HSE06 on r2SCAN geometries gives an O atom (bonded to 4 Zn; 3.63 Å from the defect) at an O vacancy holding one H (charge +1; as H on metal; the missing O was bonded to 1 In and 2 Ga; nearest metals In at 2.0 Å, Ga at 2.7 Å, Ga at 2.9 Å, Zn at 3.2 Å and Zn at 3.3 Å) in amorphous InGaZnO4 of low density (4.75 g/cm³) (remark: such values missed their lab check; a learned potential made the glass; includes a lasting rearrangement of the glass) a quadrupole coupling C_Q of ¹⁷O of 2.50 MHz.